Calculated properties

[HSE06 + SOC] orthorhombic zinc metasilicate [No. 72], CB electrons: Seebeck coefficient at 600 K (doping 1e+18 per cm³) = -479 μV/K, Seebeck coefficient at 600 K (doping 1e+19 per cm³) = -284 μV/K, Seebeck coefficient at 600 K (doping 1e+20 per cm³) = -114 μV/K